Simulation summary

When SrBiS2F (P4/nmm) is calculated with r2SCAN+rVV10, the effective hole mass parallel to the ab plane is 0.17 m_0 and the effective hole mass along the crystallographic c axis is 16 m_0.

We ran r2SCAN+U on Ba1 F6 Mn1 Zn1 (No. 149) and found that its atomic volume is 16.1 Å³ per atom.

We ran r2SCAN+rVV10 on C10H6Cu3N16O4 (P21/c) and found that its formation energy relative to the convex hull is 362 meV per atom, its cohesion energy is 4.89 eV atom⁻¹ and its ρ is 2.38 g/cc.

We ran DFT-r2SCAN on ordered Zr<sub>0.5</sub>Ti<sub>0.5</sub>Al (No. 123) and found that its intraband plasma frequency is 4.75 eV, its root-mean-square Fermi velocity is 4.39 ×10⁵ m/s, its product of resistivity and mean free path is 10.2 ×10⁻¹⁶ Ω m², its smallest principal plasma frequency is 4.02 eV, its Drude plasma energy (maximum over directions) is 5.08 eV and its ρλ product along the best axis is 8.92 ×10⁻¹⁶ Ω m².